Calculated properties

compound & space group & case & functional & calculated energy band gap [eV] & experimental value \\
\hline
BN & #216 & ε = +3.6% along [001], all other strain components zero & PBEsol & 3.9 & unstrained BN (cubic, F-43m): band gap 6.1 eV (single crystal, indirect, absorption onset, reflectance and transmittance) \\